First-principles data

[Boltzmann equation in the hybrid HSE06, with Ga's mass set to 27] ordered Ga0.2Al0.8Sb [Imm2, #44], temperature: 300, mass of: Ga, mass: 27.0: mean lattice thermal conductivity at 300 K by the Boltzmann equation in HSE06, with one element's mass changed = 49.08 W/(m K), lattice thermal conductivity in its best direction at 300 K by the Boltzmann equation in HSE06, with one element's mass changed = 54.07 W/(m K), lattice thermal conductivity in its worst direction at 300 K by the Boltzmann equation in HSE06, with one element's mass changed = 42.19 W/(m K), ratio of the best direction's lattice thermal conductivity to the worst's at 300 K by the Boltzmann equation in HSE06, with one element's mass changed = 1.28, mean lattice thermal conductivity with one isotope of each element at 300 K by the Boltzmann equation in HSE06, with one element's mass changed = 51.07 W/(m K), mean width of the phonons, as a share of their frequency, at 300 K by the Boltzmann equation in HSE06, with one element's mass changed = 0.18 %
[Boltzmann equation in the hybrid HSE06, with Ca's mass set to 175] CaHgO2 [R-3m, #166], temperature: 300, mass of: Ca, mass: 175.0: mean lattice thermal conductivity at 300 K by the Boltzmann equation in HSE06, with one element's mass changed = 14.72 W/(m K), lattice thermal conductivity in its best direction at 300 K by the Boltzmann equation in HSE06, with one element's mass changed = 22.62 W/(m K), lattice thermal conductivity in its worst direction at 300 K by the Boltzmann equation in HSE06, with one element's mass changed = 10.77 W/(m K), ratio of the best direction's lattice thermal conductivity to the worst's at 300 K by the Boltzmann equation in HSE06, with one element's mass changed = 2.10, mean lattice thermal conductivity with one isotope of each element at 300 K by the Boltzmann equation in HSE06, with one element's mass changed = 15.23 W/(m K), mean width of the phonons, as a share of their frequency, at 300 K by the Boltzmann equation in HSE06, with one element's mass changed = 1.89 %
[Boltzmann equation in the hybrid HSE06, with Li's mass set to 1] Li2BaMg(PO4)2 [P-3, #147], temperature: 300, mass of: Li, mass: 1.0: mean lattice thermal conductivity at 300 K by the Boltzmann equation in HSE06, with one element's mass changed = 3.08 W/(m K), lattice thermal conductivity in its best direction at 300 K by the Boltzmann equation in HSE06, with one element's mass changed = 3.43 W/(m K), lattice thermal conductivity in its worst direction at 300 K by the Boltzmann equation in HSE06, with one element's mass changed = 2.39 W/(m K), ratio of the best direction's lattice thermal conductivity to the worst's at 300 K by the Boltzmann equation in HSE06, with one element's mass changed = 1.43, mean lattice thermal conductivity with one isotope of each element at 300 K by the Boltzmann equation in HSE06, with one element's mass changed = 3.10 W/(m K), mean width of the phonons, as a share of their frequency, at 300 K by the Boltzmann equation in HSE06, with one element's mass changed = 3.90 %
[Boltzmann equation in the hybrid HSE06, with Mg's mass set to 65.4] MgAl2O4 spinel [Fd-3m], temperature: 300, mass of: Mg, mass: 65.4: mean lattice thermal conductivity at 300 K by the Boltzmann equation in HSE06, with one element's mass changed = 30.97 W/(m K), lattice thermal conductivity in its best direction at 300 K by the Boltzmann equation in HSE06, with one element's mass changed = 30.97 W/(m K), lattice thermal conductivity in its worst direction at 300 K by the Boltzmann equation in HSE06, with one element's mass changed = 30.97 W/(m K), ratio of the best direction's lattice thermal conductivity to the worst's at 300 K by the Boltzmann equation in HSE06, with one element's mass changed = 1.00, mean lattice thermal conductivity with one isotope of each element at 300 K by the Boltzmann equation in HSE06, with one element's mass changed = 32.40 W/(m K), mean width of the phonons, as a share of their frequency, at 300 K by the Boltzmann equation in HSE06, with one element's mass changed = 0.83 %
[Boltzmann equation in the hybrid HSE06, with Ca's mass set to 87.6] Ca2Hf7O16 [R-3, #148], temperature: 300, mass of: Ca, mass: 87.6: mean lattice thermal conductivity at 300 K by the Boltzmann equation in HSE06, with one element's mass changed = 4.28 W/(m K), lattice thermal conductivity in its best direction at 300 K by the Boltzmann equation in HSE06, with one element's mass changed = 4.37 W/(m K), lattice thermal conductivity in its worst direction at 300 K by the Boltzmann equation in HSE06, with one element's mass changed = 4.10 W/(m K), ratio of the best direction's lattice thermal conductivity to the worst's at 300 K by the Boltzmann equation in HSE06, with one element's mass changed = 1.07, mean lattice thermal conductivity with one isotope of each element at 300 K by the Boltzmann equation in HSE06, with one element's mass changed = 4.29 W/(m K), mean width of the phonons, as a share of their frequency, at 300 K by the Boltzmann equation in HSE06, with one element's mass changed = 2.98 %
[Boltzmann equation in the hybrid HSE06, with S's mass set to 67] defect chalcopyrite ZnGa2S4, temperature: 300, grain: 20, mass of: S, mass: 67.0: mean lattice thermal conductivity at 300 K by the Boltzmann equation in HSE06, with one element's mass changed = 11.83 W/(m K), lattice thermal conductivity in its best direction at 300 K by the Boltzmann equation in HSE06, with one element's mass changed = 14.78 W/(m K), lattice thermal conductivity in its worst direction at 300 K by the Boltzmann equation in HSE06, with one element's mass changed = 10.35 W/(m K), ratio of the best direction's lattice thermal conductivity to the worst's at 300 K by the Boltzmann equation in HSE06, with one element's mass changed = 1.43, mean lattice thermal conductivity with one isotope of each element at 300 K by the Boltzmann equation in HSE06, with one element's mass changed = 12.07 W/(m K), mean width of the phonons, as a share of their frequency, at 300 K by the Boltzmann equation in HSE06, with one element's mass changed = 0.70 %
[Boltzmann equation in the hybrid HSE06, with Pt's mass set to 40] ZnPt3O6 [Cmmm, #65], temperature: 300, mass of: Pt, mass: 40.0: mean lattice thermal conductivity at 300 K by the Boltzmann equation in HSE06, with one element's mass changed = 18.29 W/(m K), lattice thermal conductivity in its best direction at 300 K by the Boltzmann equation in HSE06, with one element's mass changed = 25.65 W/(m K), lattice thermal conductivity in its worst direction at 300 K by the Boltzmann equation in HSE06, with one element's mass changed = 11.51 W/(m K), ratio of the best direction's lattice thermal conductivity to the worst's at 300 K by the Boltzmann equation in HSE06, with one element's mass changed = 2.23, mean lattice thermal conductivity with one isotope of each element at 300 K by the Boltzmann equation in HSE06, with one element's mass changed = 18.60 W/(m K), mean width of the phonons, as a share of their frequency, at 300 K by the Boltzmann equation in HSE06, with one element's mass changed = 1.29 %
[Boltzmann equation in the hybrid HSE06, with Ca's mass set to 137.3] CaCu2O2 [P41212, #92], temperature: 300, mass of: Ca, mass: 137.3: mean lattice thermal conductivity at 300 K by the Boltzmann equation in HSE06, with one element's mass changed = 3.48 W/(m K), lattice thermal conductivity in its best direction at 300 K by the Boltzmann equation in HSE06, with one element's mass changed = 3.88 W/(m K), lattice thermal conductivity in its worst direction at 300 K by the Boltzmann equation in HSE06, with one element's mass changed = 3.29 W/(m K), ratio of the best direction's lattice thermal conductivity to the worst's at 300 K by the Boltzmann equation in HSE06, with one element's mass changed = 1.18, mean lattice thermal conductivity with one isotope of each element at 300 K by the Boltzmann equation in HSE06, with one element's mass changed = 3.53 W/(m K), mean width of the phonons, as a share of their frequency, at 300 K by the Boltzmann equation in HSE06, with one element's mass changed = 1.56 %
[Boltzmann equation in the hybrid HSE06, with Sn's mass set to 72.6] CaSnO3 [R-3], temperature: 300, mass of: Sn, mass: 72.6: mean lattice thermal conductivity at 300 K by the Boltzmann equation in HSE06, with one element's mass changed = 12.30 W/(m K), lattice thermal conductivity in its best direction at 300 K by the Boltzmann equation in HSE06, with one element's mass changed = 13.65 W/(m K), lattice thermal conductivity in its worst direction at 300 K by the Boltzmann equation in HSE06, with one element's mass changed = 9.59 W/(m K), ratio of the best direction's lattice thermal conductivity to the worst's at 300 K by the Boltzmann equation in HSE06, with one element's mass changed = 1.42, mean lattice thermal conductivity with one isotope of each element at 300 K by the Boltzmann equation in HSE06, with one element's mass changed = 12.43 W/(m K), mean width of the phonons, as a share of their frequency, at 300 K by the Boltzmann equation in HSE06, with one element's mass changed = 1.40 %
[Boltzmann equation in the hybrid HSE06, with Ba's mass set to 40] BaCr2O4 [Pmmn, #59], temperature: 300, mass of: Ba, mass: 40.0 (remark: without scattering by spins): mean lattice thermal conductivity at 300 K by the Boltzmann equation in HSE06, with one element's mass changed = 17.42 W/(m K), lattice thermal conductivity in its best direction at 300 K by the Boltzmann equation in HSE06, with one element's mass changed = 23.44 W/(m K), lattice thermal conductivity in its worst direction at 300 K by the Boltzmann equation in HSE06, with one element's mass changed = 8.73 W/(m K), ratio of the best direction's lattice thermal conductivity to the worst's at 300 K by the Boltzmann equation in HSE06, with one element's mass changed = 2.69, mean lattice thermal conductivity with one isotope of each element at 300 K by the Boltzmann equation in HSE06, with one element's mass changed = 17.70 W/(m K), lattice thermal conductivity along a at 300 K by the Boltzmann equation in HSE06, with one element's mass changed = 20.10 W/(m K)
[Boltzmann equation in the hybrid HSE06, with S's mass set to 127.6] AgZnGaS3 [Cm], temperature: 300, grain: 20, mass of: S, mass: 127.6: mean lattice thermal conductivity at 300 K by the Boltzmann equation in HSE06, with one element's mass changed = 3.11 W/(m K), lattice thermal conductivity in its best direction at 300 K by the Boltzmann equation in HSE06, with one element's mass changed = 3.48 W/(m K), lattice thermal conductivity in its worst direction at 300 K by the Boltzmann equation in HSE06, with one element's mass changed = 2.66 W/(m K), ratio of the best direction's lattice thermal conductivity to the worst's at 300 K by the Boltzmann equation in HSE06, with one element's mass changed = 1.31, mean lattice thermal conductivity with one isotope of each element at 300 K by the Boltzmann equation in HSE06, with one element's mass changed = 3.13 W/(m K), mean width of the phonons, as a share of their frequency, at 300 K by the Boltzmann equation in HSE06, with one element's mass changed = 2.59 %
[Boltzmann equation in the hybrid HSE06, with Be's mass set to 24.3] BeO [F-43m], temperature: 300, mass of: Be, mass: 24.3: mean lattice thermal conductivity at 300 K by the Boltzmann equation in HSE06, with one element's mass changed = 167.99 W/(m K), lattice thermal conductivity in its best direction at 300 K by the Boltzmann equation in HSE06, with one element's mass changed = 167.99 W/(m K), lattice thermal conductivity in its worst direction at 300 K by the Boltzmann equation in HSE06, with one element's mass changed = 167.99 W/(m K), ratio of the best direction's lattice thermal conductivity to the worst's at 300 K by the Boltzmann equation in HSE06, with one element's mass changed = 1.00, mean lattice thermal conductivity with one isotope of each element at 300 K by the Boltzmann equation in HSE06, with one element's mass changed = 168.17 W/(m K), mean width of the phonons, as a share of their frequency, at 300 K by the Boltzmann equation in HSE06, with one element's mass changed = 0.30 %
[Boltzmann equation in the hybrid HSE06, with O's mass set to 45] wurtzite CdO [P63mc, #186], temperature: 300, mass of: O, mass: 45.0: mean lattice thermal conductivity at 300 K by the Boltzmann equation in HSE06, with one element's mass changed = 14.98 W/(m K), lattice thermal conductivity in its best direction at 300 K by the Boltzmann equation in HSE06, with one element's mass changed = 16.52 W/(m K), lattice thermal conductivity in its worst direction at 300 K by the Boltzmann equation in HSE06, with one element's mass changed = 14.21 W/(m K), ratio of the best direction's lattice thermal conductivity to the worst's at 300 K by the Boltzmann equation in HSE06, with one element's mass changed = 1.16, mean lattice thermal conductivity with one isotope of each element at 300 K by the Boltzmann equation in HSE06, with one element's mass changed = 15.25 W/(m K), mean width of the phonons, as a share of their frequency, at 300 K by the Boltzmann equation in HSE06, with one element's mass changed = 1.63 %
[Boltzmann equation in the hybrid HSE06, with In's mass set to 45] Sc4In2O9 [P-3c1, #165], temperature: 300, mass of: In, mass: 45.0: mean lattice thermal conductivity at 300 K by the Boltzmann equation in HSE06, with one element's mass changed = 13.50 W/(m K), lattice thermal conductivity in its best direction at 300 K by the Boltzmann equation in HSE06, with one element's mass changed = 13.64 W/(m K), lattice thermal conductivity in its worst direction at 300 K by the Boltzmann equation in HSE06, with one element's mass changed = 13.44 W/(m K), ratio of the best direction's lattice thermal conductivity to the worst's at 300 K by the Boltzmann equation in HSE06, with one element's mass changed = 1.01, mean lattice thermal conductivity with one isotope of each element at 300 K by the Boltzmann equation in HSE06, with one element's mass changed = 13.60 W/(m K), mean width of the phonons, as a share of their frequency, at 300 K by the Boltzmann equation in HSE06, with one element's mass changed = 1.50 %
[Boltzmann equation in the hybrid HSE06, with Ta's mass set to 48] Ta3N5 [Cmcm, #63], temperature: 300, mass of: Ta, mass: 48.0: mean lattice thermal conductivity at 300 K by the Boltzmann equation in HSE06, with one element's mass changed = 17.98 W/(m K), lattice thermal conductivity in its best direction at 300 K by the Boltzmann equation in HSE06, with one element's mass changed = 19.39 W/(m K), lattice thermal conductivity in its worst direction at 300 K by the Boltzmann equation in HSE06, with one element's mass changed = 15.65 W/(m K), ratio of the best direction's lattice thermal conductivity to the worst's at 300 K by the Boltzmann equation in HSE06, with one element's mass changed = 1.24, mean lattice thermal conductivity with one isotope of each element at 300 K by the Boltzmann equation in HSE06, with one element's mass changed = 17.99 W/(m K), mean width of the phonons, as a share of their frequency, at 300 K by the Boltzmann equation in HSE06, with one element's mass changed = 1.80 %
[Boltzmann equation in the hybrid HSE06, with Sn's mass set to 300] Sr4SnN4 [P-1], temperature: 300, mass of: Sn, mass: 300.0: mean lattice thermal conductivity at 300 K by the Boltzmann equation in HSE06, with one element's mass changed = 2.71 W/(m K), lattice thermal conductivity in its best direction at 300 K by the Boltzmann equation in HSE06, with one element's mass changed = 3.23 W/(m K), lattice thermal conductivity in its worst direction at 300 K by the Boltzmann equation in HSE06, with one element's mass changed = 2.34 W/(m K), ratio of the best direction's lattice thermal conductivity to the worst's at 300 K by the Boltzmann equation in HSE06, with one element's mass changed = 1.38, mean lattice thermal conductivity with one isotope of each element at 300 K by the Boltzmann equation in HSE06, with one element's mass changed = 2.72 W/(m K), mean width of the phonons, as a share of their frequency, at 300 K by the Boltzmann equation in HSE06, with one element's mass changed = 2.89 %
[Boltzmann equation in the hybrid HSE06, with Al's mass set to 114.8] chalcopyrite CuAlS2 [I-42d, #122], temperature: 300, mass of: Al, mass: 114.8: mean lattice thermal conductivity at 300 K by the Boltzmann equation in HSE06, with one element's mass changed = 10.58 W/(m K), lattice thermal conductivity in its best direction at 300 K by the Boltzmann equation in HSE06, with one element's mass changed = 11.46 W/(m K), lattice thermal conductivity in its worst direction at 300 K by the Boltzmann equation in HSE06, with one element's mass changed = 10.14 W/(m K), ratio of the best direction's lattice thermal conductivity to the worst's at 300 K by the Boltzmann equation in HSE06, with one element's mass changed = 1.13, mean lattice thermal conductivity with one isotope of each element at 300 K by the Boltzmann equation in HSE06, with one element's mass changed = 10.62 W/(m K), mean width of the phonons, as a share of their frequency, at 300 K by the Boltzmann equation in HSE06, with one element's mass changed = 2.52 %
[Boltzmann equation in the hybrid HSE06, with Ba's mass set to 87.6] BaTi(PO4)2 [C2/c], temperature: 300, mass of: Ba, mass: 87.6: mean lattice thermal conductivity at 300 K by the Boltzmann equation in HSE06, with one element's mass changed = 1.82 W/(m K), lattice thermal conductivity in its best direction at 300 K by the Boltzmann equation in HSE06, with one element's mass changed = 2.53 W/(m K), lattice thermal conductivity in its worst direction at 300 K by the Boltzmann equation in HSE06, with one element's mass changed = 1.15 W/(m K), ratio of the best direction's lattice thermal conductivity to the worst's at 300 K by the Boltzmann equation in HSE06, with one element's mass changed = 2.20, mean lattice thermal conductivity with one isotope of each element at 300 K by the Boltzmann equation in HSE06, with one element's mass changed = 1.83 W/(m K), mean width of the phonons, as a share of their frequency, at 300 K by the Boltzmann equation in HSE06, with one element's mass changed = 3.81 %
[Boltzmann equation in the hybrid HSE06, with P's mass set to 12] chalcopyrite ZnSnP2 [I-42d, #122], temperature: 300, mass of: P, mass: 12.0: mean lattice thermal conductivity at 300 K by the Boltzmann equation in HSE06, with one element's mass changed = 43.57 W/(m K), lattice thermal conductivity in its best direction at 300 K by the Boltzmann equation in HSE06, with one element's mass changed = 46.12 W/(m K), lattice thermal conductivity in its worst direction at 300 K by the Boltzmann equation in HSE06, with one element's mass changed = 42.29 W/(m K), ratio of the best direction's lattice thermal conductivity to the worst's at 300 K by the Boltzmann equation in HSE06, with one element's mass changed = 1.09, mean lattice thermal conductivity with one isotope of each element at 300 K by the Boltzmann equation in HSE06, with one element's mass changed = 50.10 W/(m K), mean width of the phonons, as a share of their frequency, at 300 K by the Boltzmann equation in HSE06, with one element's mass changed = 0.30 %
[Boltzmann equation in the hybrid HSE06, with Zn's mass set to 24.3] Mg2ZnO3 [P-3m1, #164], temperature: 300, mass of: Zn, mass: 24.3: mean lattice thermal conductivity at 300 K by the Boltzmann equation in HSE06, with one element's mass changed = 23.42 W/(m K), lattice thermal conductivity in its best direction at 300 K by the Boltzmann equation in HSE06, with one element's mass changed = 24.69 W/(m K), lattice thermal conductivity in its worst direction at 300 K by the Boltzmann equation in HSE06, with one element's mass changed = 20.86 W/(m K), ratio of the best direction's lattice thermal conductivity to the worst's at 300 K by the Boltzmann equation in HSE06, with one element's mass changed = 1.18, mean lattice thermal conductivity with one isotope of each element at 300 K by the Boltzmann equation in HSE06, with one element's mass changed = 24.65 W/(m K), mean width of the phonons, as a share of their frequency, at 300 K by the Boltzmann equation in HSE06, with one element's mass changed = 1.40 %
[Boltzmann equation in the hybrid HSE06, with Ga's mass set to 45] Sc3GaO6 [R-3, #148], temperature: 300, mass of: Ga, mass: 45.0: mean lattice thermal conductivity at 300 K by the Boltzmann equation in HSE06, with one element's mass changed = 13.76 W/(m K), lattice thermal conductivity in its best direction at 300 K by the Boltzmann equation in HSE06, with one element's mass changed = 14.19 W/(m K), lattice thermal conductivity in its worst direction at 300 K by the Boltzmann equation in HSE06, with one element's mass changed = 12.91 W/(m K), ratio of the best direction's lattice thermal conductivity to the worst's at 300 K by the Boltzmann equation in HSE06, with one element's mass changed = 1.10, mean lattice thermal conductivity with one isotope of each element at 300 K by the Boltzmann equation in HSE06, with one element's mass changed = 13.78 W/(m K), mean width of the phonons, as a share of their frequency, at 300 K by the Boltzmann equation in HSE06, with one element's mass changed = 1.50 %
[Boltzmann equation in the hybrid HSE06, with Cd's mass set to 65.4] BaCdAsF [P4/nmm], temperature: 300, mass of: Cd, mass: 65.4: mean lattice thermal conductivity at 300 K by the Boltzmann equation in HSE06, with one element's mass changed = 2.98 W/(m K), lattice thermal conductivity in its best direction at 300 K by the Boltzmann equation in HSE06, with one element's mass changed = 3.43 W/(m K), lattice thermal conductivity in its worst direction at 300 K by the Boltzmann equation in HSE06, with one element's mass changed = 2.07 W/(m K), ratio of the best direction's lattice thermal conductivity to the worst's at 300 K by the Boltzmann equation in HSE06, with one element's mass changed = 1.66, mean lattice thermal conductivity with one isotope of each element at 300 K by the Boltzmann equation in HSE06, with one element's mass changed = 2.98 W/(m K), mean width of the phonons, as a share of their frequency, at 300 K by the Boltzmann equation in HSE06, with one element's mass changed = 2.76 %
[Boltzmann equation in the hybrid HSE06, with P's mass set to 121.8] ordered CdSnSb1.5P0.5 [C2, #5], temperature: 300, mass of: P, mass: 121.8 (remark: k-mesh untested): mean lattice thermal conductivity at 300 K by the Boltzmann equation in HSE06, with one element's mass changed = 5.10 W/(m K), lattice thermal conductivity in its best direction at 300 K by the Boltzmann equation in HSE06, with one element's mass changed = 5.22 W/(m K), lattice thermal conductivity in its worst direction at 300 K by the Boltzmann equation in HSE06, with one element's mass changed = 4.88 W/(m K), ratio of the best direction's lattice thermal conductivity to the worst's at 300 K by the Boltzmann equation in HSE06, with one element's mass changed = 1.07, mean lattice thermal conductivity with one isotope of each element at 300 K by the Boltzmann equation in HSE06, with one element's mass changed = 5.15 W/(m K), lattice thermal conductivity along a at 300 K by the Boltzmann equation in HSE06, with one element's mass changed = 5.04 W/(m K)
[Boltzmann equation in the hybrid HSE06, with Ta's mass set to 92.9] Ba3Ta4O12 [Im-3m, #229], temperature: 300, mass of: Ta, mass: 92.9 (remark: without scattering by electrons; metallic, and in good metals electrons carry most of the heat; the lattice part leaves out scattering by electrons, so may be too high): mean lattice thermal conductivity at 300 K by the Boltzmann equation in HSE06, with one element's mass changed = 11.71 W/(m K), lattice thermal conductivity in its best direction at 300 K by the Boltzmann equation in HSE06, with one element's mass changed = 11.71 W/(m K), lattice thermal conductivity in its worst direction at 300 K by the Boltzmann equation in HSE06, with one element's mass changed = 11.71 W/(m K), ratio of the best direction's lattice thermal conductivity to the worst's at 300 K by the Boltzmann equation in HSE06, with one element's mass changed = 1.00, mean lattice thermal conductivity with one isotope of each element at 300 K by the Boltzmann equation in HSE06, with one element's mass changed = 11.75 W/(m K), lattice thermal conductivity along a at 300 K by the Boltzmann equation in HSE06, with one element's mass changed = 11.71 W/(m K)